Calculated properties

Task: estimate the r2SCAN meta-GGA result for Cu2Se3 (Fdd2, orthorhombic).
Answer: computed band gap 0.00 eV

Q: What does HSE06 hybrid DFT give for SrTm2O4 (Pnma, orthorhombic) (remark: without spin-orbit coupling)?
A: The complexity factor of the electrons in HSE06 is 1.1, the electron mass in HSE06, in the lightest direction is 0.46 mₑ, the electron mass in HSE06, in the heaviest direction is 1.18 mₑ, the least vertical distance from the electrons' band to the next, near its edge, in HSE06 is 0.48 eV, the assured complexity factor of the electrons in HSE06 is 1.1 and the assured density-of-states mass of the electrons in HSE06 is 0.74 mₑ.

Task: estimate the r2SCAN meta-GGA result for Sc31IrAg32 (Im-3m).
Answer: volume 19.7 Å³/atom

Task: estimate the r2SCAN meta-GGA result for Ag8Os(BC2N2)(BC4N4)7(CN)N (P1, triclinic).
Answer: net moment 0.00 μB/atom

Task: estimate the r2SCAN meta-GGA result for Sc16MnCu32Ga15 (Im-3m, cubic).
Answer: bulk modulus 118 GPa

Task: estimate the r2SCAN meta-GGA result for CuCd2GaS4 (Pmn21, orthorhombic).
Answer: density 4.64 g/cm³, energy above competing phases 19 meV/atom and cohesive energy 3.32 eV/atom

Task: estimate the rev-vdW-DF2 result for yttrium monochloride (YCl) (R-3m, rhombohedral) (remark: the magnetic order is undecided).
Answer: size of the spin polarisation at Fermi level 77 %

Q: What does G0W0 with the Bethe-Salpeter equation (from r²SCAN) give for β-hafnium molybdate (C2/c, monoclinic) (remark: estimated for the indirect exciton, with the direct one at 3.99 eV)?
A: The computed optical gap by G0W0 and the Bethe-Salpeter equation is 3.89 eV.

Q: What does HSE06 hybrid DFT give for praseodymium scandium oxide (PrScO3) (Pnma, orthorhombic) (remark: 4f levels left out)?
A: The computed least direct gap is 6.11 eV.
Measurements on it find a band gap of 4.74 eV.

Q: What does GGA-PBEsol give for Ta16C8SbAs7 (P-6m2, hexagonal)?
A: The volume is 14.1 Å³/atom.

Q: What does r2SCAN meta-GGA give for NaIrO2 (R-3m, rhombohedral)?
A: The bulk modulus is 132 GPa.

Q: What does RPBE give for the SmNiSi3(131) surface (Cmmm, orthorhombic) (remark: on (131), C next to Ni and Sm, H to Ni, Si and Sm)?
A: The energy of CH4's fragments side by side in RPBE is 0.75 eV.

Q: What does r²SCAN+rVV10 give for Sr2Au2Hg (P4/mbm, tetragonal)?
A: The energy of formation is -0.70 eV/atom.

Task: estimate the r2SCAN meta-GGA result for Ba3FeTa2O9 (P-3m1).
Answer: volume 13.8 Å³/atom

Task: estimate the r2SCAN meta-GGA result for CrB-type scandium monosilicide.
Answer: energy of formation -0.87 eV/atom

Task: estimate the r²SCAN+rVV10 result for Li2PtSn2 (I41/amd).
Answer: energy of formation -0.57 eV/atom

Q: What does r²SCAN+rVV10 give for CaCoOS (P63mc, hexagonal)?
A: The volume is 16.4 Å³/atom.

Q: What does r2SCAN meta-GGA give for the SrAg2Bi2(001) surface (P4/nmm, tetragonal) (slab: large)?
A: The adsorption energy of O by r2SCAN is -0.24 eV.

Task: estimate the r2SCAN meta-GGA result for thorium titanate (ThTi2O6) (C2/c, monoclinic).
Answer: net moment 0.00 μB/atom

Q: What does r2SCAN meta-GGA give for the SrPd2Zn2(116) surface (I4/mmm, tetragonal)?
A: The surface energy is 1.00 J/m2.

Q: What does r²SCAN+rVV10 give for kesterite Cu2HgSnSe4?
A: The energy of formation is -0.32 eV/atom.

Task: estimate the rev-vdW-DF2 result for BaCu2O2 (I41/amd, tetragonal).
Answer: density 5.96 g/cm³ and energy above competing phases -32 meV/atom

Task: estimate the RPBE result for the (011) surface of In3PS2 (Immm).
Answer: adsorption energy of CO by RPBE -0.02 eV

Task: estimate the r²SCAN+rVV10 result for the (001) surface of Ag2CdSnSeS3 (Cm).
Answer: surface energy 0.38 J/m2